compound	symmetry	case	method	remark	result
In$_3$Ga$_2$As$_4$Sb	R3m, No. 160	at 1.5 GPa	HISS	-	computed band gap E$_g$ 0.0 eV
SrBaO2	I41/amd	-	PET-OMat-S (machine-learned potential)	-	volume 20 Å3/atom
La$_3$GaC	Pm$\bar{3}$m, No. 221	in the Gd$_3$GaC lattice	DFT (PBEsol)	-	lowest zone-center optical phonon frequency (negative if imaginary) -211.1 cm^-1
NbRuNiAl	I-4m2	at 6 GPa	HSE06 hybrid DFT	without LO-TO splitting	highest optical phonon frequency at Γ 357 cm^-1
RbScS2	R-3m	-	DFT (PBEsol)	without LO-TO splitting	highest optical phonon frequency at Γ 326 cm^-1
Sc3NiAl4	Im-3m	-	r2SCAN meta-GGA	-	near-Fermi-level density of states (DOS, window half-width ≈ 0.4 eV) 0.626 states/eV per atom
theta-alumina	-	-1.5% [010] uniaxial strain, lateral dimensions fixed	r2SCAN+rVV10	-	E$_{strained}$ − E$_{unstrained}$ 2.914 meV per atom; uniaxial stress (tension positive) -6.779 GPa
Ag$_2$CdSiSeTe$_3$	Cm, No. 8	under biaxial strain of -3.6% in the (100) plane	r2SCAN meta-GGA	without LO-TO splitting	highest optical phonon frequency at Γ 395 cm^-1
Li$_2$PbS$_3$	Imm2, No. 44	-	PET-MAD-S 1.6 (machine-learned potential)	-	lowest zone-center optical phonon frequency (negative if imaginary) 82.96 cm^-1; isotropic average of the lattice thermal conductivity tensor at 300 K 8.495 W/(m·K); average lattice thermal conductivity of the isotopically pure crystal at 300 K 8.613 W/(m·K)
InGa$_3$P$_2$Bi$_2$	P$\bar{4}$m2, No. 115	-	PET-OMAD-S (machine-learned potential)	without LO-TO splitting	highest optical phonon frequency at Γ 310 cm^-1
Sr$_2$OI$_2$	Ibam, No. 72	biaxially strained by +2% in the (100) plane, cell otherwise fixed	SCAN+rVV10	-	E$_{strained}$ − E$_{unstrained}$ 5.692 meV per atom; mean in-plane stress σ$_∥$ (positive = tensile) 1.434 GPa
BeZn$_4$S$_5$	I$\bar{4}$m2, No. 119	under biaxial strain of +1.2% in the (001) plane	HISS	-	computed band gap E$_g$ 4.3 eV